Simulation summary

r2SCAN+rVV10 with HSE06 band edges gives the tetragonal NbP(101)/cubic GaSb(110) contact (remark: this method failed a lab check: a barrier's change between two metals on one substrate) a Schottky barrier height for electrons of 0.22 eV and a Schottky barrier height for holes of 0.39 eV. DFT-r2SCAN predicts that largely disordered Cd3Ni on an a-ZrO2 substrate, interfacial oxygen 4.5 nm⁻² (remark: a learned potential made the glass) has a vacuum WF of the gate electrode with the dielectric removed of 5.027 eV. DFT-r2SCAN predicts that Ni3Ti on an a-HfO2 substrate (remark: a learned potential made the glass) has a vacuum WF of the gate electrode with the dielectric removed of 3.951 eV and an unrelaxed work of separation of 2.780 J m⁻². DFT-HSE06 gives tetragonal InGaAs2(001) [zincblende (100)] on top of tetragonal CdGeAs2(100), lattice match 4 (remark: not checked against measurements) a valence-band edge of the film above that of the substrate of -0.02 eV and a conduction-band edge of the film above that of the substrate of 0.11 eV. r2SCAN with HSE06 band edges predicts that Pd2As on ZnO(10-10) (remark: this method failed its lab check) has a Schottky barrier height for electrons of 0.25 eV and a Schottky barrier height for holes of 2.25 eV. r2SCAN with hybrid band edges predicts that the a-Si0.8La0.2O1.9/GaN interface (remark: a learned potential made the glass; this method failed a lab check: barrier for electrons) has a ΔE_c (barrier for electrons) of 3.36 eV. r2SCAN+rVV10 predicts that the orthorhombic TiGe2(111)/orthorhombic K2Se3(110) interface (remark: this method failed a lab check: work of separation) has a work of separation of 0.67 J m⁻². r2SCAN+rVV10 with HSE06 band edges gives the tetragonal MnAl(001)/tetragonal ZnSnAs2(100) contact (remark: this method failed a lab check: a barrier's change between two metals on one substrate) a Schottky barrier height for electrons of 0.20 eV and a Schottky barrier height for holes of 0.44 eV. DFT-r2SCAN gives NbSn2 on top of 4H-SiC(0001) an interfacial energy of 1.60 J m⁻². r2SCAN with HSE06 band edges gives GdB6 on top of Si(100) (remark: this method failed its lab check; 4f levels left out) a Schottky barrier height for electrons of 0.21 eV and a Schottky barrier height for holes of 0.91 eV. r2SCAN+rVV10 with HSE06 band edges gives the cubic VN(100)/monoclinic AlGa3N4(010) [wurtzite (11-20)] contact (remark: this method failed a lab check: a barrier's change between two metals on one substrate) a Schottky barrier height for electrons of 1.37 eV and a Schottky barrier height for holes of 2.36 eV. r2SCAN+rVV10 gives the FeSi-type PdGa(110)/tetragonal TiAlN2(001) [rock salt (100)] interface a work of separation of 2.19 J m⁻², a d_min (film–substrate) of 2.15 Å and a contact potential difference of 2.92 eV. DFT-r2SCAN predicts that substitutional P on the Si site at the Ti(0001)/4H-SiC(0001) interface (at a coverage of 3.05 × 10¹⁴ atoms cm⁻²) (remark: the cell has a built-in field; a lone dopant may differ; an idealized interface; this method failed its lab check on Si and Ge) has an n-type SBH of 0.61 eV and a p-type Schottky barrier height of 1.99 eV. r2SCAN with hybrid band edges predicts that the a-B0.6Zn0.4O1.3/4H-SiC interface (remark: a learned potential made the glass; this method failed a lab check: barrier for electrons) has a ΔE_c (barrier for electrons) of 0.87 eV. r2SCAN+rVV10 predicts that the hexagonal TaB2(10-12)/tetragonal CaHI(001) interface has a d_min (film–substrate) of 2.91 Å and an interface dipole potential step ΔV of 0.61 eV. a dielectric-dependent hybrid with spin–orbit coupling predicts that KTaO3/SrZr0.5Ti0.5O3 on KTaO3(001) (remark: this method failed a lab check: barrier for electrons) has a conduction-band edge of the second layer above that of the first layer of 0.763 eV.